HSE03 run on tetragonal Tl₂At₃ (I4₁/amd, tetragonal) finished: computed bandgap = 0.00 eV
GAM run on rhombohedral Hg₄Zn₃Se₂Te₅ (R3m, rhombohedral), +2.4% equibiaxial strain in (112̄0) finished: computed bandgap = 0.00 eV
DFT (LDA) run on CaCu2SiS4 (I-42m) finished: computed bandgap = 1.68 eV
DFT-PBEsol run on rhombohedral In₂GaAl₂N₅ (R3m, rhombohedral), +2% strain along [11̄00], no Poisson relaxation finished: computed bandgap = 0.72 eV
hybrid DFT (HSE06) run on ZrIr2Zn (P4/mmm), +0.75% biaxial strain in the (110) plane finished: computed bandgap = 0.00 eV
DFT (LDA) run on CaMnRhP2 (I-4m2) finished: computed bandgap = 0.00 eV
optB88-vdW run on RhAg4 (I4/m) finished: computed bandgap = 0.00 eV
hybrid DFT (HSE06) run on ScZn2In (P4/mmm) finished: computed bandgap = 0.00 eV
DFT-PBEsol run on monoclinic Sn₂SSeTe₂ (C2, monoclinic) finished: computed bandgap = 0.42 eV
hybrid DFT (HSE06) run on chalcopyrite AgGaS₂ finished: computed bandgap = 2.25 eV; vs experimental value: band gap = 2.56 eV
hybrid DFT (HSE06) run on monoclinic CaYTeSe (Cm, monoclinic) finished: computed bandgap = 0.00 eV
TASK run on Ga4C2SSe (I-4), on the lattice of Al4C2SSe finished: computed bandgap = 2.33 eV